Computed values

Formula & Symmetry & Method & Volume [Å3/atom] \\
\hline
NaRh$_{2}$SiP & No. 107 & r2SCAN & 15.7 \\
RbCuTiSe$_{2}$S & No. 63 & r2SCAN & 22.8 \\
Y$_{5}$Ni$_{2}$Al$_{3}$ & No. 63 & r2SCAN & 22.8 \\
monoclinic Rb2Pr2USe6 & C2/m, #12 & r2SCAN+rVV10 & 34.8 \\